1. C11b Zr₂Cu, (0 0 1) surface plane: RPBE DFT (RPBE) adsorption energy for O* -3.27 eV